Q: What does r2SCAN meta-GGA give for an In atom (bonded to 4 O; to 5 O without the defect; 2.78 Å from the defect) at an O vacancy holding one H (charge +1; as H on metal; the missing O was bonded to 2 In, 1 Ga and 1 Zn; nearest metals In at 2.0 Å, Zn at 2.1 Å, Ga at 2.2 Å, In at 2.8 Å and Zn at 3.2 Å) in glassy InGaZnO4 (remark: not checked against measurements; a learned potential made the glass; without the cell's charged background, about 0.2 eV higher per unit of positive charge; with the core hole its sign may differ)?
A: The initial-state In 1s binding-energy shift (relative to its element's mean in the defect-free film) is -0.03 eV and the initial-state In 1s binding-energy shift (relative to the same atom without the defect) is 0.39 eV.